Calculated properties

| formula | symmetry | case | theory | mean distance to the nearest neighbour [Å] | distance between the film's outermost nuclei [Å] | shortest distance between two atoms [Å] |
|---|---|---|---|---|---|---|
| Hf3Se4(110) surface | C2/m | 13.7 Å film | r2SCAN | 2.623 | 13.18 | 2.536 |
| Cu2HgSiSe2Te2 | Fmm2 | (110) surface, 11.8 Å film | r2SCAN | 2.425 | 11.72 | 2.238 |
| TaNiB(001) surface | Cmcm | 6.1 Å film | r2SCAN | 2.108 | 4.540 | 1.778 |
| NaLiNb2Se4 | P-3m1 | (10-10) surface, 12.1 Å film | r2SCAN | 2.632 | 11.52 | 2.520 |